{"formula": "Ca/Zr co-substituted AlN in the layered hexagonal phase, kept flat, with cation-site fractions of 8.33% and 8.33%, respectively", "case": "in-plane lattice fixed to that of wurtzite (0001) at -1% biaxial strain, one Al40Ca4Zr4N48 special quasirandom structure", "xc": "PBEsol", "remark": "not checked against measurements", "energy relative to the wurtzite film [meV per formula unit]": 389.4}
{"formula": "Ca/Hf co-substituted GaN in the layered hexagonal phase, kept flat, with cation-site fractions of 8.33% and 8.33%, respectively", "case": "in-plane lattice fixed to that of wurtzite (0001) at -2% biaxial strain, one Ga40Ca4Hf4N48 special quasirandom structure", "xc": "HSE06 on r²SCAN+rVV10 geometries", "remark": "not checked against measurements", "energy relative to the wurtzite film [meV per formula unit]": 542.3}
{"formula": "h-BN-like ZnO with 8.33% Be substitution on the cation sublattice, layers constrained to be planar", "case": "in-plane lattice fixed to that of wurtzite (0001) at -3% biaxial strain, one Zn44Be4O48 special quasirandom structure", "xc": "PBEsol", "remark": "not checked against measurements", "energy relative to the wurtzite film [meV per formula unit]": 324.6}
{"formula": "layered hexagonal (held flat) GaN with Mg on 8.33% of the cation sites and Zr on 8.33% of the cation sites", "case": "clamped to the wurtzite phase's (0001) plane at -2% biaxial strain, one quasi-random Ga40Mg4Zr4N48 cell", "xc": "r2SCAN", "remark": "not checked against measurements", "energy relative to the wurtzite film [meV per formula unit]": 530.5}
{"formula": "AlN with 6.25% cation-site Zr doping compensated by 2.08% cation-site vacancies in the layered-hexagonal (h-BN-type) phase, layers held planar", "case": "in-plane lattice fixed to that of wurtzite (0001) at +1% biaxial strain, one Al44Zr3N48 special quasirandom structure", "xc": "r2SCAN", "remark": "not checked against measurements", "energy relative to the wurtzite film [meV per formula unit]": 269.0}
{"formula": "Zn/Ti co-substituted AlN in the layered hexagonal phase, kept flat, with cation-site fractions of 16.7% and 16.7%, respectively", "case": "in-plane lattice fixed to that of wurtzite (0001) at +2% biaxial strain, one Al32Zn8Ti8N48 special quasirandom structure", "xc": "LDA", "remark": "not checked against measurements", "energy relative to the wurtzite film [meV per formula unit]": 166.2}